{"compound": "Pt", "space_group": "Fm-3m", "system": "Se on Pt's site at the intrinsic stacking fault on (111)", "method": "DFT (r2SCAN)", "remark": "this method missed its lab check; a lower structure may be missing", "change in fault energy per 1% of sites, estimated for a dilute random solid solution [mJ/m²]": -18.0}